DFT results

According to PBEsol on r2SCAN geometries, Li_i in amorphous WO3 (charge state q = +1, arithmetic mean over cells) (remark: not checked against measurements; a learned potential made the glass) has a barrier to migrate 10 Å from its lowest site of 0.86 eV.
According to harmonic transition-state theory on optB88-vdW//rev-vdW-DF2, CH2N(ads) → HCN(ads) + H(ads) on HfSi(210) (Si termination, b < c < a setting) (remark: the same calculation in rev-vdW-DF2 missed its lab check on barriers) has a log10 of the forward rate constant in s⁻¹ (200 °C) of 2.0, a log10 of the forward rate constant in s⁻¹ (300 °C) of 4.0, a log10 of the forward rate constant in s⁻¹ (400 °C) of 5.4 and a log10 of the backward rate constant in s⁻¹ (300 °C, per site at unit coverages) of 9.2.
According to CCSD(T)//ωB97X-D3(BJ), gaseous SbH2(NEtMe) (name: (ethylmethylamido)dihydridoantimony) (remark: not checked against measurements; the ion is at best metastable) has an adiabatic ionization energy of 7.57 eV, an adiabatic electron affinity of -0.23 eV and an anion vertical detachment energy of 0.90 eV.
According to r2SCAN+rVV10, AlMe3 adsorbed on bare monoclinic HfO2(-111) (adsorbed as the whole molecule, 0.76 per square nanometre) has a net Bader charge on the adsorbate of 0.13 e and a vacuum level shift on adsorption of 0.23 eV.